Simulation summary

wurtzite Al0.67Sc0.33N with Ca on 4.17% of the cation sites and Hf on 4.17% of the cation sites (stress-free, one quasi-random Al28Sc16Hf2Ca2N48 cell) was studied in hybrid DFT (HSE06) (remark: the same calculation in r2SCAN+rVV10 missed its lab check), where its optical permittivity perpendicular to c equals 4.86 and its optical permittivity along c equals 5.10.

wurtzite GaN with Li on 8.33% of the cation sites and Ti on 16.7% of the cation sites (stress-free, one quasi-random Ga36Ti8Li4N48 cell) was studied in DFT (PBEsol) (remark: the same calculation in r2SCAN+rVV10 missed its lab check), where its optical permittivity perpendicular to c equals 6.43 and its optical permittivity along c equals 6.67.